First-principles data

Task: estimate the r²SCAN on HSE06 geometries result for a Bi dopant on a Si site in beta-silicon nitride (charge -2, spin 1/2, about Cs symmetry, nucleus: Bi with 4 N at 2.17 to 2.55 Å, part of the defect and with the most spin) (remark: the isotropic part lacks core polarization).
Answer: isotropic ²⁰⁹Bi hyperfine coupling a -1891 MHz and axial ²⁰⁹Bi hyperfine coupling b (A∥ = a + 2b) 689 MHz

Task: estimate the DFT-HSE06 result for a Bi dopant on an Al site in α-alumina in R3̄c (charge -1, spin 1/2, about C3 symmetry, nucleus: Bi with 3 O at 2.14 Å, part of the defect and with the most spin) (remark: the isotropic part lacks core polarization).
Answer: isotropic ²⁰⁹Bi hyperfine coupling a -1224 MHz and axial ²⁰⁹Bi hyperfine coupling b (A∥ = a + 2b) 955 MHz